Calculated properties

[PBEsol] CuPS3 (P42/mnm), at 2 GPa (remark: doubtful): ⟨ε∞⟩ = 8.112, isotropically averaged refractive index n(λ → ∞) = 2.848
[PBEsol] VBiO5 (C2/c) (remark: doubtful): ⟨ε∞⟩ = 5.120, isotropically averaged refractive index n(λ → ∞) = 2.263
[LDA] SiN (Pnnm): ⟨ε∞⟩ = 5.291, isotropically averaged refractive index n(λ → ∞) = 2.300; vs experiment: SiN (phase not stated): refractive index 2.2 (at 1550 nm, LPCVD film, nominal composition)
[AK13] Mg2SnGeN4 (I-4): ⟨ε∞⟩ = 4.781, isotropically averaged refractive index n(λ → ∞) = 2.187, linear birefringence (e-ray index minus o-ray index) = 0.104
[PBEsol] RbVOCl4 (C2) (remark: doubtful): ⟨ε∞⟩ = 3.563, isotropically averaged refractive index n(λ → ∞) = 1.887
[r2SCAN+D3(BJ)-ATM] SrBeSbH (P3m1): ⟨ε∞⟩ = 8.551, isotropically averaged refractive index n(λ → ∞) = 2.924
[GAM] HfCl2IBr (Pc): ⟨ε∞⟩ = 3.504, isotropically averaged refractive index n(λ → ∞) = 1.872
[r²SCAN] BaCa2I4Br2 (C2): ⟨ε∞⟩ = 3.232, isotropically averaged refractive index n(λ → ∞) = 1.798
[PBEsol] Ca2HgZnS4 (R3m) (remark: doubtful): ⟨ε∞⟩ = 5.661, isotropically averaged refractive index n(λ → ∞) = 2.379
[PBEsol] CdScAsS (R3m) (remark: doubtful: it relaxed to a cell whose proportions differ from the given one's by over 8%): ⟨ε∞⟩ = 7.704, isotropically averaged refractive index n(λ → ∞) = 2.776
[PBEsol] Cs2Rb2OIBr (I4mm) (remark: doubtful): ⟨ε∞⟩ = 2.999, isotropically averaged refractive index n(λ → ∞) = 1.732
[PBEsol] BaSnO3 (R-3c) (remark: doubtful): ⟨ε∞⟩ = 4.978, isotropically averaged refractive index n(λ → ∞) = 2.231; vs experiment: BaSnO3 (Pm-3m): refractive index 2.07 (single crystal, at 800 nm, melt-grown, ellipsometry); BaSnO3 (cubic perovskite, Pm-3m): electronic permittivity 3.39 (single crystal)
[PBEsol] SiPtO4 (I41md) (remark: doubtful): ⟨ε∞⟩ = 6.546, isotropically averaged refractive index n(λ → ∞) = 2.558
[r²SCAN] InAlS2 (C2) (remark: doubtful: this method may have relaxed the cell to another structure than the given one): ⟨ε∞⟩ = 5.750
[LDA] CsHO (Cmc21): ⟨ε∞⟩ = 3.131, isotropically averaged refractive index n(λ → ∞) = 1.769
[PBEsol] CdZnSnSe4 (I-4), +2% (001) biaxial strain, out-of-plane dimension fixed (remark: doubtful): ⟨ε∞⟩ = 8.512, isotropically averaged refractive index n(λ → ∞) = 2.918
[r2SCAN+D3(BJ)-ATM] La2SeSO6Cl2 (Pm): ⟨ε∞⟩ = 2.839, isotropically averaged refractive index n(λ → ∞) = 1.685
[PBEsol] NaTlCdS2 (C2/m) (remark: doubtful): ⟨ε∞⟩ = 6.704, isotropically averaged refractive index n(λ → ∞) = 2.589
[r²SCAN] TlPbBr3 (R3c): ⟨ε∞⟩ = 4.401, isotropically averaged refractive index n(λ → ∞) = 2.098
[r2SCAN+D3(BJ)] Sr2PAt (R-3m): ⟨ε∞⟩ = 5.380, isotropically averaged refractive index n(λ → ∞) = 2.320, linear birefringence (e-ray index minus o-ray index) = -0.045
[PBEsol] RbICl (Cm): ⟨ε∞⟩ = 3.247, isotropically averaged refractive index n(λ → ∞) = 1.802
[r²SCAN] Na2AgAsSe4 (I-4), constrained to the Na2AgAsS4 lattice (remark: doubtful): ⟨ε∞⟩ = 7.456, isotropically averaged refractive index n(λ → ∞) = 2.731
[LDA] diamond (C), +1.5% isotropic strain within the (110) plane: ⟨ε∞⟩ = 5.844, isotropically averaged refractive index n(λ → ∞) = 2.417; vs experiment: unstrained C (diamond, Fd-3m): electronic permittivity 5.7 (from n squared), refractive index 2.42 (average index)
[PBEsol] RbKSe6At2 (R3) (remark: doubtful): ⟨ε∞⟩ = 6.387, isotropically averaged refractive index n(λ → ∞) = 2.527